DFT results

ωB97X-D3(BJ) run on gas-phase ligand exchange MoH2Cp2 + AlCl3 → MoHCp2Cl + AlHCl2 finished: molar activation entropy from infinitely separated reactants along the singlet reaction path at 1 bar and 298 K = -173.8 J/(mol K), change in zero-point energy on going from the free reactants to the singlet transition state = 2.4 kJ/mol